First-principles data

Within v2-sregTM, Ta2WVS8 (Pmm2) is found to have a density of states within about 0.4 eV of the Fermi level of 0.382 states/eV per atom, a spin polarisation near the Fermi level of -12.35 % and a largest spin moment on one atom of 1.170 μB. gallium aluminum arsenide (Ga2Al5As7) (Imm2) was studied in HSE06, where its calculated widest gap near the Fermi level equals 2.010 eV and its calculated gap between filled and empty levels equals 2.010 eV. The (100) facet of GaCu2AsSe4 (I-42m) (t_film = 5.7 Å) was studied in BEEF-vdW, where its electron affinity equals 5.76 eV. ScPd3Au3 (R-3) was studied in PBEsol, where its elastic constant C33 equals 253.4 GPa, its elastic constant C44 equals 37.35 GPa, its Poisson's ratio (Hill average) equals 0.373, its longitudinal speed of sound in a polycrystal equals 4.051 km/s, its transverse speed of sound in a polycrystal equals 1.825 km/s and its elastic Debye temperature equals 242.5 K. Within PBEsol, an O_i[0] center in barium gallium antimonide (Ba6GaSb2) (P31m) (supercell size: 27 atoms) is found to have a density of states within about 0.4 eV of the Fermi level of 0.733 states/eV per atom. Nb4MnMo (P2/m) was studied in r²SCAN, where its volume equals 16.4 Å³/atom. Within PBEsol, a (10-11)-oriented slab of Al (aluminium) (~11 Å thick) is found to have a density of states within about 0.2 eV of the Fermi level of 0.482 states/eV per atom. In2SiS2Se (P-1) was studied in r²SCAN+rVV10, where its formation energy equals -0.57 eV/atom. Within LDA, a (001) film of TiPt4 (about 14 Å thick (on the ordered crystal's own axes), with Ni for the outermost Pt) is found to have a density of states within about 0.2 eV of the Fermi level of 0.913 states/eV per atom. Within PBEsol, a neutral La-on-Tl antisite (next to 8 La and 2 Tl) in La5Tl3 (C2/c) (32-atom cell) is found to have a density of states within about 0.4 eV of the Fermi level of 1.188 states/eV per atom. A Cu_Mg center in magnesium rhodium boride (MgRh3B) (C2) (1 in every 6 substituted) was studied in HSE06, where its substitution energy equals 1.45 eV. The (110) surface of Ta2NbRu2Cu (P4mm) (6.4 Å film) was studied in LDA, where its density of states within about 0.2 eV of the Fermi level equals 0.664 states/eV per atom. YVO4 (yttrium vanadate) (I4_1/amd) was studied in r²SCAN+D3(BJ), where its calculated widest gap near the Fermi level equals 3.349 eV and its calculated gap between filled and empty levels equals 3.349 eV. As measured, it has a band gap of 3.8 eV. Pb6SSe3Te2 (C2/m) was studied in GFN1-xTB (tight binding), where its shear modulus (Hill average) equals 45.27 GPa, its Young's modulus (Hill average) equals 117.2 GPa and its Poisson's ratio (Hill average) equals 0.294. Within HSE06, the (001) facet of strontium cobalt germanide (SrCo4Ge6) (I-42m) (t_film = 8.5 Å) is found to have a calculated band gap of 0.21 eV. The (100) surface of K2PtSb2 (Cmcm) (13.8 Å film) was studied in r²SCAN, where its ionization potential equals 2.97 eV.